Calculated properties

With r²SCAN+rVV10, we obtain for the etch step (*As)2(*AsF)GaF → the surface without it + GaF(g) (GaF leaving; once the site has reacted with 1 F2) on bare (110)-oriented GaAs substrate (cell area 1.35 nm²) (remark: a structure isn't fully relaxed; it's only for a move to another site; the saddle may be that of another motion) a zero-point correction to the activation barrier of -0.05 eV.

Calculations on the etch step H(g) → H (on the site's neighbour Si), with the surface's Si-Si parted (the first reaction of H• near the Si-Si chain bond of (*Si)(*SiH)2SiH) on (110)-oriented silicon in which every top surface atom carries one H atom (cell area 1.25 nm²) with HSE06-D3(BJ)//r²SCAN+rVV10 with a ωB97M-V cluster correction (remark: not checked against measurements) yield a reaction energy (from the separated reactants to the product) of -0.93 eV.

With binary-encounter-Bethe (BEB) theory on Hartree-Fock orbitals with an ωB97M-V threshold, we obtain for gaseous SnMe4 (name: tetramethyltin) (remark: this method missed its lab check) a peak total electron-impact ionization cross section of 16.5 Å².

Calculations on Ni on Al's site in alpha-Al2O3 (R-3c) (charge -1, spin 1, about C3 symmetry, nucleus: Ni with 6 O at 1.98 to 2.07 Å, part of the defect and with the most spin) with r²SCAN on HSE06 geometries (remark: transition-metal guests' couplings missed their lab check; much of the isotropic part may be the PAW potential's error; the orbital term is left out, and may be large) yield an isotropic ⁶¹Ni hyperfine coupling a of 64.6 MHz.